First-principles data

formula, symmetry, system, theory, result
MgNbF6, C2/m, "(021) surface, ending in half a plane of F over half a plane of Mg, F, half a plane of F and Nb", r2SCAN meta-GGA, filled surface states above valence top 0.24 eV; empty surface states below conduction bottom 0.20 eV; tensile surface stress averaged over directions 0.2 N/m
NiRe2O8, C2/m, "(11-1) surface, ending in O over O and O", r2SCAN+U+rVV10, filled surface states above valence top 0.11 eV; tensile surface stress averaged over directions -0.1 N/m
Ba2BiScO6(110) surface, No. 225, "outermost layer half a plane of O, subsurface Ba2BiScO2", r2SCAN meta-GGA, filled surface states above valence top 0.38 eV; empty surface states below conduction bottom 0.54 eV; tensile surface stress averaged over directions 0.0 N/m
SrSnS3, Pnma, "(100) surface, ending in S over Sr", r2SCAN meta-GGA, filled surface states above valence top 0.46 eV; empty surface states below conduction bottom 0.11 eV; tensile surface stress averaged over directions 0.8 N/m
ZnNiO2(10-11) surface, No. 166, "outermost layer half a plane of Zn, subsurface O", r2SCAN+U, filled surface states above valence top 0.38 eV; empty surface states below conduction bottom 0.68 eV; tensile surface stress averaged over directions -0.5 N/m
olivine-type Mg2SiS4(201) surface, No. 62, "outermost layer S, subsurface half a plane of Mg, MgS and S", r2SCAN meta-GGA, filled surface states above valence top 0.23 eV; tensile surface stress averaged over directions 0.4 N/m
KZnBe3F9(11-20) surface, No. 188, "outermost layer half a plane of Be2F4, subsurface F", r2SCAN meta-GGA, filled surface states above valence top 1.17 eV; empty surface states below conduction bottom 0.62 eV; tensile surface stress averaged over directions 0.7 N/m
CaMnF6(100) surface, No. 225, "outermost layer F, subsurface CaMnF4", r2SCAN+U, filled surface states above valence top 0.41 eV; tensile surface stress averaged over directions 0.6 N/m